DFT results

When interfacial F in the Cu(111)/Al2O3(0001) coincidence interface (alpha polymorph of Al2O3, Al-terminated) (0.72 nm² of interface per solute atom, surface cell ratio 13:4, relative rotation 13.9°, residual Al2O3 strain -4.2% / -4.2%) is calculated with r²SCAN (remark: not checked against measurements; an idealized interface, with no sites tried inside the Al2O3; the cell's two interfaces act on each other across the thin layer; the fracture surfaces are metastable), the free-surface segregation energy in copper, solute on the Cu fracture surface, referenced to a bulk substitutional site (negative if bound) is -3.10 eV. We ran r²SCAN on W at the coincidence interface of Cu(111) with Ta-terminated WC-type TaN(0001) (one solute atom per 0.66 nm², matched at 4:3 surface cells, rotated by 30°, TaN strained by -0.6% and -0.6%) (remark: not checked against measurements; an idealized interface, with no sites tried inside the TaN; the host has moments that may be an artifact; the conductor would break within itself first) and found that its free-surface segregation energy in copper, solute on the Cu fracture surface, referenced to a bulk substitutional site (negative if bound) is 0.02 eV. When Fe impurity at the Σ5 (210)[001] symmetric tilt grain boundary in face-centered cubic Cu (Γ = 1/0.86 atoms/nm²) is calculated with r²SCAN (remark: not checked against measurements), the energy change on moving the solute from a substitutional site in bulk Cu to its most stable site on either fracture surface is -0.12 eV. When phosphorus at the coincidence-lattice interface between Cu(111) and the N-terminated (000-1) face of wurtzite-structure AlN (0.72 nm² of interface per solute atom, surface cell ratio 13:9, relative rotation 13.9°, residual AlN strain -2.2% / -2.2%) is calculated with r²SCAN (remark: not checked against measurements; an idealized interface, with no sites tried inside the AlN; the cell's two interfaces act on each other across the thin layer; the fracture surfaces are metastable; the conductor would break within itself first), the free-surface segregation energy in copper, solute on the Cu fracture surface, referenced to a bulk substitutional site (negative if bound) is -1.74 eV. We ran r²SCAN on Be at the coincidence interface of Cu(111) with bcc Ta(110) (one solute atom per 0.78 nm², matched at 14:10 surface cells, rotated by 10.2°, Ta strained by 3.1% and -2.7%) (remark: not checked against measurements; an idealized interface, with no sites tried inside the Ta; the conductor would break within itself first) and found that its free-surface segregation energy in copper, solute on the Cu fracture surface, referenced to a bulk substitutional site (negative if bound) is 0.02 eV.